First-principles data

| Formula | Space group | Theory | Result | lab value |
|---|---|---|---|---|
| SrNi$_2$Rh | R3m | r²SCAN | imaginary part of the interband dielectric function at 0.5 eV 44; imaginary part of the interband dielectric function at 0.75 eV 30; imaginary part of the interband dielectric function at 1 eV 31; imaginary part of the interband dielectric function at 1.25 eV 33; imaginary part of the interband dielectric function at 1.5 eV 24; imaginary part of the interband dielectric function at 2 eV 14 | - |
| BaMnSnSe$_4$ | Fdd2 | r2SCAN+rVV10 | modulus of the Mn atomic spin moment with SO coupling 4.27 μB | - |
| AgMg2AlS4 | I-42m | r²SCAN | B/G ratio 3.01; P-wave velocity V$_P$ 5.60 km/s; v$_t$ 2.69 km/s; average speed of sound 3.02 km/s; Debye temp. 321 K; minimum phonon thermal conductivity 0.78 W/(m K) | - |
| BiSbTe$_3$ | P2/m | r2SCAN+rVV10 | C46 -10.3 GPa | - |
| Co$_2$B | Pnma | r²SCAN | μ$_{0M}$ 0.96 T; Fermi-level spin polarization -50 % | Co2B (Al2Cu type, I4/mcm): saturation moment per atom 0.507 μB (bulk magnetic measurements) |
| orthorhombic Y$_2$Mo$_3$O$_{12}$ | Pbcn | r²SCAN | density-of-states mass of conduction electrons 3.4 m₀; 300 K effective density of conduction-band states N$_C$ 1.5e+20 per cm³; energy separation to the next conduction band 0.00 eV; m$_h$* 11 m₀; density of states effective mass of holes 11 m₀; 300 K effective density of valence-band states N$_V$ 8.7e+20 per cm³ | - |
| V$_6$AuSb | Pm$\bar{3}$ | r²SCAN | real dielectric function ε$_1$(633 nm) 5.2; imaginary part of the relative permittivity at 633 nm 30 | - |
| Ba$_3$Si$_2$N$_4$ | Imma | r²SCAN | reflectance dip wavelength 560 nm; reflectance R(λ$_{dip}$) 13 % | - |
| Tl$_3$PaU$_3$Te$_8$ | R$\bar{3}$m | r2SCAN+rVV10 | V/N 37.2 Å^3/atom | - |
| La$_2$MgWO$_6$ | P$\bar{1}$ | r2SCAN+U | C45 10.7 GPa; C46 10.8 GPa; C56 -12.0 GPa | - |
| LaPdGa$_2$ | R$\bar{3}$m | r²SCAN | reflectance dip wavelength 550 nm; reflectance R(λ$_{dip}$) 42 % | - |
| Nb13Ru3 | Amm2 | r²SCAN | 4d-projected local density of states at the Fermi level per eV per niobium atom 0.54; 4d-projected local density of states at the Fermi level per eV per ruthenium atom 0.43 | - |